LAK with a full core hole on r2SCAN geometries gives an O atom (neighbours Ga at 1.87 Å (which has 4 O), Zn at 1.90 Å (4 O), Zn at 1.91 Å (4 O)) in amorphous InGaZnO4 of low density (5.24 g/cm³) (defect-free, quenched sample 4, 1 eV broadening, energy scale calibrated to ZnO's measured peak) (remark: not checked against measurements; a learned potential made the glass) a peak cross-section of the O K-edge absorption (1st of 4 peaks) of 0.91 Mb, a peak cross-section of the O K-edge absorption (2nd of 4 peaks) of 0.95 Mb, a peak cross-section of the O K-edge absorption (3rd of 4 peaks) of 0.48 Mb and a peak cross-section of the O K-edge absorption (4th of 4 peaks) of 0.37 Mb. LDA gives the rutile phase of TiO<sub>2</sub> ((110) film clamped to the lattice of RhO2, space group Cmm2, the ideal rutile cell's axes a ≤ b) (remark: not checked against measurements; the cell is polar, so this may be a frozen ferroelectric's response; undoped rutile TiO2 comes out much too soft) an ionic polarization from formal charges of 25.0 μC/cm². transition-state theory on optB88-vdW//r2SCAN+rVV10 predicts that the reaction MoCp2H2 → MoH2(C5H5)* + C5H5* (MoCp2H2 = bis(cyclopentadienyl)dihydridomolybdenum) at a full inhibitor layer of butanethiol (bound by BuSH → C4H9S* + ½ H2; 5.6 per nm²), less one molecule per cell, on TiN(100) (clean surface) (1.78 nm² cell, gas at 10 Pa) (remark: not checked against measurements; from a constrained structure, not a true saddle; the final products' energy is unknown; the inhibitors move aside, over an unknown barrier; the reference layer relaxed to a lower form; with estimated vibrations) has a log10 of the net rate per site in s⁻¹, ignoring competing reactions (150 °C) of -35.0, a log10 of the net rate per site in s⁻¹, ignoring competing reactions (250 °C) of -28.5 and a log10 of the net rate per site in s⁻¹, ignoring competing reactions (350 °C) of -24.0. PW6B95-D3(BJ)//ωB97X-D3(BJ) gives the gas-phase reaction MoO2Br2 + SiF(OH)(OSiH3)2 → MoO2(OSiF(OSiH3)2)Br + HBr (second reactant: a molecular model of a silanol beside a fluoride; surface modeled: silica) (remark: not checked against measurements) an activation enthalpy at 298 K (from separated reactants, singlet path) of 31.3 kJ/mol. r2SCAN+rVV10 gives the (10-10) 180° domain wall in wurtzite CuI (the zigzag inversion boundary IDB*) a mean bond length of Cu (inside a domain) of 2.589 Å, a mean bond length of Cu (at the wall) of 2.640 Å and a mean bond length of Cu (at the moving wall's transition state) of 2.639 Å. HISS gives Ru replacing Ga in wurtzite GaN (net spin 1 μB at charge 0 and 2 μB at charge -1, in a metastable form at charge -1) (remark: a lower electronic state was found) a mass-weighted displacement ΔQ between the charge states (0/-1) of 1.40 amu^½ Å and a largest displacement of an atom between the charge states (0/-1) of 0.18 Å. ωB97M-V//ωB97X-D3(BJ) gives gaseous In(C5Me5) (name: (pentamethylcyclopentadienyl)indium) a C 2p share of the orbital emptied by vertical ionization of 82 %, a H 1s share of the orbital emptied by vertical ionization of 10 %, a In 5p share of the orbital emptied by vertical ionization of 6 % and a root-mean-square radius of the orbital emptied by vertical ionization of 2.0 Å. r2SCAN gives amorphous Ti<sub>35</sub>Al<sub>15</sub>N<sub>50</sub> (without spin, neighbours within 0.45 Å of the summed covalent radii) (remark: a learned potential made the glass) a mean number of N neighbours of Ti of 5.02 and a mean number of Ti neighbours of Ti of 7.33. harmonic transition-state theory on RPBE//rev-vdW-DF2 predicts that *HCO → *CH + *O on Mo(110) predosed with oxygen to 10.7 atoms nm⁻² (1.12 nm² cell) (remark: the layer has a lower arrangement that the search missed; the barrier may be far too high, as the path may not begin at the reactant's lowest pose) has a log10 of the forward rate constant in s⁻¹ (200 °C) of -2.8, a log10 of the forward rate constant in s⁻¹ (300 °C) of -0.1, a log10 of the forward rate constant in s⁻¹ (400 °C) of 1.8 and a log10 of the backward rate constant in s⁻¹ (300 °C, per site at unit coverages) of -11.2. transition-state theory on RPBE//r2SCAN+rVV10 gives the ligand transfer O* + TiF4 → O-TiF3* + F*, which hands F to a top Hf atom (originally bonded to 5 O) on bare amorphous HfO2 (1.19 nm² cell) (remark: not checked against measurements; a higher saddle may lie on the way; a ligand has nearly transferred in the adsorbed state; one patch of a glass that a learned potential made) a log10 of the rate constant of crossing the barrier in s⁻¹ (from the adsorbed state, 150 °C) of 2.8, a log10 of the rate constant of crossing the barrier in s⁻¹ (from the adsorbed state, 250 °C) of 4.7 and a log10 of the rate constant of crossing the barrier in s⁻¹ (from the adsorbed state, 350 °C) of 6.0. LAK + defect scattering theory predicts that an Os substitutional in Ta [Im-3m] has a residual resistivity in the dilute limit of 2.05 μΩ cm per at.%. r2SCAN on HSE06 geometries gives N on Al's site in wurtzite AlN [P63mc] (charge +1, spin 1/2, about Cs symmetry, nucleus: Al with 4 N at 1.86 to 2.11 Å, 3.12 Å from the atom with the most spin) (remark: the isotropic part lacks core polarization) an isotropic ²⁷Al hyperfine coupling a of 27.4 MHz and an axial ²⁷Al hyperfine coupling b (A∥ = a + 2b) of 3.16 MHz. PBEsol (partly with r2SCAN force constants) + T-matrix and Boltzmann transport gives interstitial F in zinc-blende GeSi [F-43m] (ordered model, charge -1, no free-carrier scattering) (remark: the same calculation in r2SCAN missed its lab check on dopants that give free carriers; the real, disordered material conducts heat much less well) a lattice thermal conductivity at 300 K (1e17 defects/cm³) of 109 W/(m K), a lattice thermal conductivity at 300 K (1e18 defects/cm³) of 108 W/(m K), a lattice thermal conductivity at 300 K (1e19 defects/cm³) of 102 W/(m K), a lattice thermal conductivity at 300 K (1e20 defects/cm³) of 73.4 W/(m K) and a lattice thermal conductivity at 300 K (1e21 defects/cm³) of 34.3 W/(m K). B2GP-PLYP-D3(BJ)//ωB97X-D3(BJ) predicts that the gas-phase reaction e + HfF<sub>2</sub>Cl → HfFCl + F⁺ + 2e (remark: not checked against measurements) has a thermochemical threshold energy at 0 K of 24.16 eV. scalar-relativistic r2SCAN predicts that an isolated pair of neutral Ne and Sc atoms (lowest electronic state found, classical scattering by the repulsive part of the potential, Sc striking Ne at rest, by laboratory energy) (remark: not checked against measurements) has a nuclear stopping cross section (at 323 eV) of 356 eV Å², a nuclear stopping cross section (at 968 eV) of 569 eV Å², a nuclear stopping cross section (at 3228 eV) of 903 eV Å² and a nuclear stopping cross section (at 9683 eV) of 1120 eV Å². RPBE ΔSCF on r2SCAN+rVV10 geometries gives a surface Al atom (bonded to 6 Ni and 2 Al, and to F of the adsorbate; 0.3 Å above the adsorbate-free surface's top heavy atom) beside adsorbed atomic F on pristine NiAl (110) facet (coverage 1.08 per nm²) (remark: its lab check passed, but had no case like this) a core-level Al 2p3/2 binding-energy shift (relative to the substrate's own line) of 0.17 eV.